DFT results

Compound  System  Functional  Remark  Result
amorphous gallium-zinc oxide (2:1 Ga:Zn)  O atom (bonded to 2 Ga and 1 Zn; 3.50 Å from the defect) at an O vacancy holding one H (charge +1; as H on metal; the missing O was bonded to 2 Ga and 2 Zn; nearest metals Ga at 1.7 Å, Ga at 2.2 Å, Zn at 2.5 Å, Zn at 2.5 Å and Zn at 2.9 Å)  DFT-r2SCAN  such values missed their lab check; a learned potential made the glass  ¹⁷O quadrupolar coupling constant C_Q 4.19 MHz; electric-field-gradient (EFG) asymmetry η 0.18
a-In–Ga–Zn–O with cation ratio In:Ga:Zn = 2:3:1  O atom (bonded to 1 In, 1 Ga and 2 Zn; 2.53 Å from the defect) at interstitial H (charge -1; as H on metal; nearest metals In at 1.8 Å, Zn at 1.9 Å, Ga at 2.3 Å, In at 2.6 Å and In at 3.5 Å)  DFT-r2SCAN  such values missed their lab check; a learned potential made the glass; usually not the lowest form at this charge; includes a lasting rearrangement of the glass  ¹⁷O quadrupolar coupling constant C_Q -2.97 MHz; electric-field-gradient (EFG) asymmetry η 0.87
amorphous indium-zinc oxide (1:2 In:Zn)  O atom (bonded to 2 In and 2 Zn; to 1 In and 2 Zn without the defect; 2.81 Å from the defect) at an O vacancy (charge +2; the missing O was bonded to 1 In and 3 Zn; nearest metals Zn at 2.3 Å, In at 2.4 Å, Zn at 2.8 Å, Zn at 2.9 Å and Zn at 3.0 Å)  LAK on r2SCAN geometries  such values missed their lab check; a learned potential made the glass  ¹⁷O quadrupolar coupling constant C_Q -1.59 MHz
amorphous indium-zinc oxide (1:5 In:Zn)  O atom (bonded to 4 Zn; 3.19 Å from the defect) at an O vacancy (charge +2; the missing O was bonded to 4 Zn; nearest metals Zn at 1.9 Å, Zn at 2.2 Å, Zn at 2.5 Å, Zn at 2.5 Å and Zn at 3.3 Å)  DFT-r2SCAN  such values missed their lab check; a learned potential made the glass  ¹⁷O quadrupolar coupling constant C_Q -2.03 MHz; electric-field-gradient (EFG) asymmetry η 0.56
amorphous indium-gallium oxide (3:1 In:Ga)  O atom (of a hydroxyl; neighbours In at 2.15 Å (which has 3 O), In at 2.20 Å (6 O); H at 1.028 Å; 1.03 Å from the defect) at interstitial H (charge -1; as a hydroxyl; nearest metals In at 2.6 Å, In at 2.6 Å, In at 2.9 Å, In at 3.2 Å and In at 3.5 Å)  DFT-r2SCAN  such values missed their lab check; a learned potential made the glass; metals trap two of the electrons, and in HSE06 such forms are almost never as stable as charge +1  ¹⁷O quadrupolar coupling constant C_Q 6.31 MHz; electric-field-gradient (EFG) asymmetry η 0.17
a-In–Ga–Zn–O with cation ratio In:Ga:Zn = 3:2:1  O atom (bonded to 3 In and 1 Ga at 1.83 to 2.64 Å), non-defective cell, melt-quench realization 3  r2SCAN with semicore states  such values missed their lab check; a learned potential made the glass  ¹⁷O quadrupolar coupling constant C_Q 2.93 MHz
amorphous indium-zinc oxide (2:1 In:Zn)  O atom (neighbours In at 2.07 Å (which has 5 O), In at 2.21 Å (5 O), In at 2.26 Å (6 O), In at 2.28 Å (6 O); 2.63 Å from the defect) at interstitial H (charge -1; as H on metal; nearest metals In at 1.8 Å, In at 1.9 Å, Zn at 2.9 Å, In at 3.0 Å and In at 3.2 Å)  LAK on r2SCAN geometries  such values missed their lab check; a learned potential made the glass; usually not the lowest form at this charge  ¹⁷O quadrupolar coupling constant C_Q 3.32 MHz; electric-field-gradient (EFG) asymmetry η 0.57
a-In–Ga–Zn–O with cation ratio In:Ga:Zn = 2:1:1  O atom (bonded to 4 In; to 3 In and 1 Ga without the defect; 2.25 Å from the defect) at an O vacancy (charge +2; the missing O was bonded to 2 In and 1 Ga; nearest metals In at 2.0 Å, In at 2.3 Å, Ga at 2.5 Å, In at 3.1 Å and In at 3.4 Å)  DFT-r2SCAN  such values missed their lab check; a learned potential made the glass; includes a lasting rearrangement of the glass  ¹⁷O quadrupolar coupling constant C_Q -1.11 MHz; electric-field-gradient (EFG) asymmetry η 0.85
amorphous indium-gallium oxide (1:5 In:Ga)  O atom (of a hydroxyl; neighbours Ga at 1.84 Å (which has 4 O), Ga at 1.95 Å (4 O); H at 1.002 Å; 1.0 Å from the defect) at an O vacancy holding two H (charge +2; as one H on metal and a hydroxyl; the missing O was bonded to 3 Ga; nearest metals Ga at 1.8 Å, Ga at 2.1 Å, Ga at 2.1 Å, Ga at 3.1 Å and Ga at 3.6 Å)  DFT-r2SCAN  such values missed their lab check; a learned potential made the glass  ¹⁷O quadrupolar coupling constant C_Q 7.30 MHz; electric-field-gradient (EFG) asymmetry η 0.39
amorphous In-Ga-Zn oxide (In:Ga:Zn = 2:1:3)  O atom (bonded to 2 In and 2 Zn; 3.60 Å from the defect) at an O vacancy holding one H (charge +1; as H on metal; the missing O was bonded to 3 In and 1 Zn; nearest metals In at 2.0 Å, In at 2.1 Å, Zn at 2.5 Å, In at 2.6 Å and Zn at 3.2 Å)  LAK on r2SCAN geometries  such values missed their lab check; a learned potential made the glass  ¹⁷O quadrupolar coupling constant C_Q -1.43 MHz
amorphous indium-gallium oxide (1:2 In:Ga)  O atom (bonded to 1 In and 2 Ga; 3.71 Å from the defect) at interstitial H (charge +1; as a hydroxyl; nearest metals Ga at 2.4 Å, In at 2.8 Å, Ga at 2.8 Å, In at 3.0 Å and Ga at 3.1 Å)  LAK on r2SCAN geometries  such values missed their lab check; a learned potential made the glass  ¹⁷O quadrupolar coupling constant C_Q 5.16 MHz
non-crystalline InGaZnO4  O atom (bonded to 1 In, 1 Ga and 1 Zn; 3.82 Å from the defect) at an O vacancy holding one H (charge -1; as H on metal; the missing O was bonded to 3 In and 1 Zn; nearest metals In at 2.1 Å, In at 2.1 Å, In at 2.4 Å, Zn at 2.4 Å and Zn at 3.0 Å)  DFT-r2SCAN  such values missed their lab check; a learned potential made the glass; it may ionize in a larger cell; metals trap two of the electrons, and in HSE06 such forms are almost never as stable as charge +1  ¹⁷O quadrupolar coupling constant C_Q -3.58 MHz; electric-field-gradient (EFG) asymmetry η 0.10
amorphous gallium-zinc oxide (5:1 Ga:Zn)  O atom (bonded to 3 Ga; 2.91 Å from the defect) at an O vacancy (charge +2; the missing O was bonded to 3 Ga and 1 Zn; nearest metals Zn at 2.3 Å, Ga at 2.4 Å, Ga at 2.5 Å, Ga at 2.6 Å and Ga at 3.2 Å)  HSE06 on r2SCAN geometries  such values missed their lab check; a learned potential made the glass; includes a lasting rearrangement of the glass  ¹⁷O quadrupolar coupling constant C_Q 4.30 MHz
non-crystalline In2O3  O atom (bonded to 4 In; 2.76 Å from the defect) at an O vacancy holding one H (charge +1; as H on metal; the missing O was bonded to 4 In; nearest metals In at 2.0 Å, In at 2.3 Å, In at 2.4 Å, In at 2.8 Å and In at 4.0 Å)  DFT-r2SCAN  such values missed their lab check; a learned potential made the glass  ¹⁷O quadrupolar coupling constant C_Q 4.93 MHz; electric-field-gradient (EFG) asymmetry η 0.44
amorphous In-Ga-Zn oxide (In:Ga:Zn = 3:1:2)  O atom (bonded to 2 In, 1 Ga and 1 Zn; 3.22 Å from the defect) at an O vacancy holding two H (charge +2; as one H on metal and a hydroxyl; the missing O was bonded to 4 In; nearest metals In at 2.1 Å, In at 2.3 Å, In at 2.3 Å, In at 2.6 Å and Ga at 3.5 Å)  DFT-r2SCAN  such values missed their lab check; a learned potential made the glass  ¹⁷O quadrupolar coupling constant C_Q -2.81 MHz; electric-field-gradient (EFG) asymmetry η 0.88
amorphous indium-gallium oxide (1:1 In:Ga)  O atom (bonded to 2 In and 1 Ga; 2.43 Å from the defect) at an O vacancy with one H 2.4 Å away (charge -1; as H on metal; the missing O was bonded to 1 In and 2 Ga; the metals nearest to the vacant site are Ga at 1.3 Å, In at 1.9 Å, Ga at 2.2 Å, Ga at 3.6 Å and In at 3.6 Å)  HSE06 on r2SCAN geometries  such values missed their lab check; a learned potential made the glass; metals trap two of the electrons, and in HSE06 such forms are almost never as stable as charge +1  ¹⁷O quadrupolar coupling constant C_Q 6.22 MHz
amorphous gallium-zinc oxide (1:5 Ga:Zn)  O atom (bonded to 4 Zn; 3.49 Å from the defect) at interstitial H (charge +1; as a hydroxyl; nearest metals Ga at 2.5 Å, Zn at 2.6 Å, Zn at 2.9 Å, Zn at 2.9 Å and Zn at 3.0 Å)  LAK on r2SCAN geometries  such values missed their lab check; a learned potential made the glass  ¹⁷O quadrupolar coupling constant C_Q 1.83 MHz
non-crystalline Ga2O3  O atom (bonded to 3 Ga; 1.76 Å from the defect) at an O vacancy (charge +2; the missing O was bonded to 3 Ga; nearest metals Ga at 1.8 Å, Ga at 2.5 Å, Ga at 2.5 Å, Ga at 2.5 Å and Ga at 3.1 Å)  DFT-r2SCAN  such values missed their lab check; a learned potential made the glass; includes a lasting rearrangement of the glass  ¹⁷O quadrupolar coupling constant C_Q 6.20 MHz; electric-field-gradient (EFG) asymmetry η 0.35
a-In–Ga–Zn–O with cation ratio In:Ga:Zn = 4:1:1  O atom (bonded to 2 In and 1 Ga at 1.85 to 2.19 Å), non-defective cell, melt-quench realization 6  r2SCAN with semicore states  such values missed their lab check; a learned potential made the glass  ¹⁷O quadrupolar coupling constant C_Q 3.77 MHz
amorphous In-Ga-Zn oxide (In:Ga:Zn = 2:1:2)  O atom (bonded to 2 In and 2 Zn; 3.51 Å from the defect) at an O vacancy (charge 0; the missing O was bonded to 3 In and 1 Zn; nearest metals In at 1.7 Å, Zn at 1.8 Å, In at 2.1 Å, In at 2.6 Å and Zn at 3.5 Å)  HSE06 on r2SCAN geometries  such values missed their lab check; a learned potential made the glass  ¹⁷O quadrupolar coupling constant C_Q 1.52 MHz
amorphous indium-zinc oxide (1:1 In:Zn)  O atom (bonded to 4 In; 3.83 Å from the defect) at interstitial H (charge +1; as a hydroxyl; nearest metals Zn at 2.5 Å, Zn at 2.5 Å, In at 2.7 Å, In at 3.0 Å and In at 3.0 Å)  LAK on r2SCAN geometries  such values missed their lab check; a learned potential made the glass  ¹⁷O quadrupolar coupling constant C_Q 2.19 MHz
a-In–Ga–Zn–O with cation ratio In:Ga:Zn = 1:1:2  O atom (bonded to 1 In, 1 Ga and 2 Zn; 3.03 Å from the defect) at interstitial H (charge -1; as H on metal; nearest metals Ga at 1.7 Å, Zn at 1.8 Å, Zn at 2.3 Å, Ga at 2.4 Å and Ga at 3.5 Å)  LAK on r2SCAN geometries  such values missed their lab check; a learned potential made the glass; usually not the lowest form at this charge  ¹⁷O quadrupolar coupling constant C_Q 3.14 MHz
a-In–Ga–Zn–O with cation ratio In:Ga:Zn = 1:1:4  O atom (bonded to 1 In, 1 Ga and 1 Zn at 1.84 to 2.11 Å), non-defective cell, melt-quench realization 6  r2SCAN with semicore states  such values missed their lab check; a learned potential made the glass  ¹⁷O quadrupolar coupling constant C_Q 4.02 MHz
a-In–Ga–Zn–O with cation ratio In:Ga:Zn = 10:1:1  O atom (bonded to 2 In and 1 Ga; 3.08 Å from the defect) at an O vacancy with one H 2.7 Å away (charge -1; as H on metal; the missing O was bonded to 3 In; the metals nearest to the vacant site are Ga at 1.6 Å, In at 2.1 Å, In at 2.1 Å, In at 2.2 Å and In at 3.9 Å)  LAK on r2SCAN geometries  such values missed their lab check; a learned potential made the glass; it may ionize in a larger cell; metals trap two of the electrons, and in HSE06 such forms are almost never as stable as charge +1  ¹⁷O quadrupolar coupling constant C_Q 5.12 MHz